DFT results

According to the study of a defect (r2SCAN, against HSE06's band edges), H in an interstitial position in Al₂BeS₄ (Fd3̄m) has a formation energy of the defect with the Fermi level at mid-gap, under growth conditions that favour it of 1.77 eV. According to the study of a defect (r2SCAN, against HSE06's band edges), H in an interstitial position in NaGe₂N₃ (Cmc2₁) has a formation energy of the defect with the Fermi level at mid-gap, under growth conditions that favour it of 0.63 eV. At the the study of a defect (r2SCAN+rVV10, against HSE06's band edges) level, H in an interstitial position in ZrAg₂Cs₂Te₄ (C222) shows a formation energy of the defect with the Fermi level at mid-gap, under growth conditions that favour it of 1.88 eV and a formation energy of H_i⁺ at the VBM of 1.15 eV. According to the study of a defect (r2SCAN+rVV10, against HSE06's band edges), a Li-on-Be substitution in Be₃Te₂I₂ (I4̄2d) has a formation energy of the defect with the Fermi level at mid-gap, under growth conditions that favour it of 0.53 eV. According to the study of a defect (r2SCAN+rVV10, against HSE06's band edges), interstitial H in KLaTe2 (R-3m) has a formation energy of the defect with the Fermi level at mid-gap, under growth conditions that favour it of 1.72 eV. At the the study of a defect (r2SCAN+rVV10, against HSE06's band edges) level, Sb on Te's site in CuAlTe2 (I-42d) shows a formation energy of the defect with the Fermi level at mid-gap, under growth conditions that favour it of 0.43 eV. At the the study of a defect (r2SCAN, against HSE06's band edges) level, H in an interstitial position in SrAs₄ (P4₁2₁2) shows a formation energy of the defect with the Fermi level at mid-gap, under growth conditions that favour it of 1.27 eV. According to the study of a defect (r2SCAN+rVV10, against HSE06's band edges, with one trapped carrier's self-interaction removed), a Tl-on-Pb substitution in ThPbI₆ (P2₁/m) has a formation energy of the defect with the Fermi level at mid-gap, under growth conditions that favour it of 0.53 eV, an emission peak energy of 1.52 eV and a classical energy barrier to non-radiative capture at the defect of 0.69 eV. At the the study of a defect (r2SCAN+rVV10, against HSE06's band edges) level, a native H interstitial in BeK₂H₄ (P2₁/m) shows a formation energy of the defect with the Fermi level at mid-gap, under growth conditions that favour it of 1.43 eV. At the the study of a defect (r2SCAN, against HSE06's band edges) level, a S-on-Cl substitution in K2NiF4-type cesium tetrachlorocadmate shows a formation energy of the defect with the Fermi level at mid-gap, under growth conditions that favour it of 1.47 eV, an emission peak energy of 1.59 eV and a classical energy barrier to non-radiative capture at the defect of 0.75 eV. According to the study of a defect (r2SCAN, against HSE06's band edges, with one trapped carrier's self-interaction removed), a Ge-on-Sb substitution in rosiaite-type strontium metaantimonate has a formation energy of the defect with the Fermi level at mid-gap, under growth conditions that favour it of 1.29 eV. According to the study of a defect (r2SCAN, against HSE06's band edges, with one trapped carrier's self-interaction removed), a Li-on-Mg substitution in TaRhMg₂O₆ (R3) has a formation energy of the defect with the Fermi level at mid-gap, under growth conditions that favour it of -0.31 eV, a photon energy at the acceptor emission maximum of 2.26 eV and a classical energy barrier to non-radiative capture at the defect of 1.47 eV. According to the study of a defect (r2SCAN+rVV10, against HSE06's band edges), H in an interstitial position in InLuSrO₄ (Pnma) has a formation energy of the defect with the Fermi level at mid-gap, under growth conditions that favour it of 0.64 eV and a ΔE_form(H_i, q = +1, E_F = E_VBM) for a H₂ gas reservoir of -1.64 eV. At the the study of a defect (r2SCAN+rVV10, against HSE06's band edges, with one trapped carrier's self-interaction removed) level, H in an interstitial position in calcium antimonide (Ca₃Sb₂) (Pnma) shows a formation energy of the defect with the Fermi level at mid-gap, under growth conditions that favour it of 0.50 eV. At the the study of a defect (r2SCAN+rVV10, against HSE06's band edges) level, H in an interstitial position in AgSe₃I (Pmna) shows a formation energy of the defect with the Fermi level at mid-gap, under growth conditions that favour it of 1.55 eV. According to the study of a defect (r2SCAN+rVV10, against HSE06's band edges), a missing Te atom in AgYTe₂ (P3m1) has a formation energy of the defect with the Fermi level at mid-gap, under growth conditions that favour it of 1.83 eV. According to the study of a defect (r2SCAN+rVV10, against HSE06's band edges), H in an interstitial position in YLuTe₃ (R3̄) has a formation energy of the defect with the Fermi level at mid-gap, under growth conditions that favour it of 1.61 eV. According to the study of a defect (r2SCAN, against HSE06's band edges, with one trapped carrier's self-interaction removed), a Na-on-Ca substitution in rock-salt calcium sulfide (Fm3̄m) has a formation energy of the defect with the Fermi level at mid-gap, under growth conditions that favour it of -0.24 eV. At the the study of a defect (r2SCAN+rVV10, against HSE06's band edges) level, H in an interstitial position in CuLuSrSe₃ (Cmcm) shows a formation energy of the defect with the Fermi level at mid-gap, under growth conditions that favour it of 2.05 eV and a formation energy of H_i⁺ at the VBM of 1.10 eV. According to the study of a defect (r2SCAN, against HSE06's band edges), a N-on-O substitution in sodium orthosilicate (Na₄SiO₄) (P1̄) has a formation energy of the defect with the Fermi level at mid-gap, under growth conditions that favour it of 1.62 eV. At the the study of a defect (r2SCAN+rVV10, against HSE06's band edges) level, H in an interstitial position in SmNaTe₂ (R3̄m) shows a formation energy of the defect with the Fermi level at mid-gap, under growth conditions that favour it of 1.80 eV. According to the study of a defect (r2SCAN+rVV10, against HSE06's band edges), a P-on-S substitution in Al₂TeS₂ (I4₁md) has a formation energy of the defect with the Fermi level at mid-gap, under growth conditions that favour it of 0.65 eV. According to the study of a defect (r2SCAN, against HSE06's band edges), interstitial H in Cd3TeO6 (R-3) has a formation energy of the defect with the Fermi level at mid-gap, under growth conditions that favour it of -0.41 eV. According to the study of a defect (r2SCAN, against HSE06's band edges), interstitial H in YCuSe2 (P3m1) has a formation energy of the defect with the Fermi level at mid-gap, under growth conditions that favour it of 1.79 eV.